Simulation summary

At the B3LYP-D4/C-PCM with no outer waters level, [VF$_3$(OH)(H$_2$O)$_2$] dissolved in water (distorted octahedral, doublet) shows a minimum bond length r$_{min}$(V–F) of 1.787 Å, a longest bonded V–F distance of 1.806 Å, a V–O$_{OH}$ distance of 1.800 Å, a shortest bond distance between vanadium and an aqua ligand of 2.154 Å and a longest V–O(H2O) bond of 2.220 Å.
According to B3LYP-D4/C-PCM with no outer waters, aqueous [VOF3(HF)(H2O)] (distorted octahedral, singlet) has a minimum bond length r$_{min}$(V–F) of 1.766 Å, a longest bonded V–F distance of 1.781 Å, a bond length from V to HF of 2.688 Å, a V–oxo bond length of 1.557 Å and a V–O(H2O) bond length of 2.092 Å.